Simulation summary

## α-cristobalite SiO2(101) surface with a single-silanol density of 4.9 nm⁻², reaction O-H* + SiH(NMe2)3 → O-Si(NMe2)3* + H2 (first ligand exchange), slab model with a 1.63 nm² lateral cell
transition-state theory on rev-vdW-DF2//r2SCAN+rVV10 results
remark: r2SCAN+rVV10 missed its lab check on barriers
log10(k/s⁻¹) from the adsorbed state at 100 °C: -9.3
log10(k/s⁻¹) from the adsorbed state at 200 °C: -4.5
log10(k/s⁻¹) from the adsorbed state at 300 °C: -1.4
log10(k/s⁻¹) from the adsorbed state at 400 °C: 0.7

## clean Ge/Si(001)-(2×1) surface with three Ge layers on top, reaction Si2H6(g) → SiH3* + SiH3* (dissociative adsorption; the two halves go to the two atoms of one dimer) at whichever two nearby dimer atoms give the lowest path (bare Ge and bare Ge), slab model with a 2.36 nm² lateral cell
transition-state theory on rev-vdW-DF2//r2SCAN+rVV10 results
remark: r2SCAN+rVV10 missed its lab check on barriers
log10(k/s⁻¹) from the adsorbed state at 800 °C: 7.3
log10(k/s⁻¹) from the adsorbed state at 1000 °C: 8.1

## otherwise H-covered Si(001)-2×1, reaction AsH2* + H* → AsH* + H2(g) (elimination from an adsorbed fragment; the group's H leaves with the other site's H) at neighbouring atoms of two dimers in one row (Si-AsH2 and Si-H), 2.36 nm² cell
transition-state theory on rev-vdW-DF2//r2SCAN+rVV10 results
remark: not checked against measurements; a spin crossing wasn't calculated; its electronic state is in doubt; the saddle may be that of another motion
base-10 logarithm of the barrier-crossing rate constant in s⁻¹ at 400 °C: -0.5
base-10 logarithm of the barrier-crossing rate constant in s⁻¹ at 600 °C: 3.0
base-10 logarithm of the barrier-crossing rate constant in s⁻¹ at 800 °C: 5.1
base-10 logarithm of the barrier-crossing rate constant in s⁻¹ at 1000 °C: 6.6